r²SCAN run on trigonal Zr2KAsN2 (P-3m1, no. 164) finished: magnetic moment per atom = 0.0 μB per atom
HSEsol run on rhombohedral GaMg31AsSe31 (R3m, no. 160) finished: magnetic moment per atom = 0.0 μB per atom